Simulation summary

OH-terminated m-ZrO2(-111) (4.5 bridging OH nm⁻²), Zr atom (in C4H13N2OZr; bonded to 2 N and O, and to 2 O of the surface) of the adsorbed product of the step O-Zr(NMe2)3* + H2O → O-Zr(NMe2)2(OH)* + HNMe2 (earlier: Zr(NMe2)4 binds at O-H and loses NMe2 as HNMe2), surface coverage 0.75 nm⁻² by r2SCAN ΔSCF on r2SCAN+rVV10 geometries (remark: not checked against measurements; the product may have lower forms; less sure for a transition metal in a compound) => core-level Zr 3d5/2 binding-energy shift (relative to Zr bonded to 4 N in gaseous Zr(NMe2)4) 0.35 eV, initial-state part of the Zr 3d5/2 shift (relative to Zr bonded to 4 N in gaseous Zr(NMe2)4) 1.07 eV, final-state (screening) part of the Zr 3d5/2 shift (relative to Zr bonded to 4 N in gaseous Zr(NMe2)4) -0.72 eV